DFT results

## trigonal BeF2(10-11) on cubic Ge(110)
r2SCAN+rVV10 with HSE06 band edges results
valence offset (film less substrate): -7.51 eV
conduction offset (film less substrate): 2.88 eV